First-principles data

Ta at the Σ19 (331)[1-10] symmetric tilt grain boundary in fcc Cu, with 0.9 solute atoms per square nanometre by RPBE (remark: the same calculation in r2SCAN missed its lab check) -> segregation energy from its most stable site in bulk Cu (negative if bound) (most stable site) -0.41 eV